Calculated properties

At the DFT (LDA) level, K4InBr2Cl3 in C2/m (remark: doubtful: it includes the strain energy of another functional's geometry) shows a mixing energy relative to K$_4$InBr$_5$ and K$_4$InCl$_5$ in the I4/m structure of 6.527 meV atom⁻¹. According to vdW-DF2, K$_4$InBr$_4$Cl in I4/m, No. 87 (remark: doubtful: it includes the strain energy of another functional's geometry) has a mixing energy relative to K$_4$InBr$_5$ and K$_4$InCl$_5$ in the I4/m structure of 4.008 meV atom⁻¹. At the r²SCAN+D3(BJ) level, K4InBrCl4 in Cm (remark: doubtful: it includes the strain energy of another functional's geometry) shows a mixing energy relative to K$_4$InBr$_5$ and K$_4$InCl$_5$ in the I4/m structure of 3.929 meV atom⁻¹.